Simulation summary

clean Rh(111) surface, band of the antisymmetric N-C stretch of CH3 bonded to N (mixed with the rock of CH3 bonded to N; the higher in wavenumber of 2 such; one mode per cell) at the reacting site after the step SiMe3(NMe2) → SiMe3* + NMe2*, cell covering 1.0 square nanometres; rev-vdW-DF2 (remark: such values missed their lab check in r2SCAN+rVV10; the product may have lower forms); wave number (harmonic) 1103 cm^-1